DFT results

SnGe2C3Si2 (P1), +2.4% biaxial strain in the (001) plane, other dimensions held / r2SCAN / calculated band gap: 0.20 eV
Sr3Bi2Se6 (R-3m), +2.4% uniaxial strain along [1-100] / r2SCAN+rVV10 / calculated E_g (direct): 0.849 eV
ZrGeO4 (R-3m, no. 166) / PBEsol / elastic-constant Debye temperature T_D: 496.6 K
FePd2Au (P4/mmm, no. 123), ferromagnetic alignment / AM05 / N(E) within ~0.4 eV of E_F: 0.704 states/eV per atom / degree of spin polarisation around E_F: -52.03 % / maximum atom-resolved spin moment: 3.058 Bohr magnetons